GGA-PBEsol run on BaMnAl6 (P4/mmm) finished: volume = 20.2 Å³ per atom
r²SCAN run on MgZn₂Te₃ (Cc) finished: volume = 30.2 Å³ per atom
r²SCAN run on YAgCuCd (F-43m) finished: volume = 19.5 Å³ per atom
EAM (force field) run on Pd₅Cu₄ (I4/mmm), (100) plane strained biaxially by -1% finished: volume = 13.5 Å³ per atom